1. trigonal Mg₂SnGeO₆ in P3̄1c, spin-unpolarized: r2SCAN+U+rVV10 calculated band gap 4.16 eV